## tetragonal ThPt$_{2}$Ge$_{2}$ (P4/nmm, tetragonal)
PET-OMat-S (machine-learned potential) results
G$_{Hill}$: 23.49 GPa
Hill-averaged Young's modulus: 66.82 GPa
elastic stiffness constant C$_{11}$: 179.5 GPa
elastic stiffness constant C$_{12}$: 114.1 GPa
elastic stiffness constant C$_{13}$: 130.1 GPa
elastic stiffness constant C$_{33}$: 185.7 GPa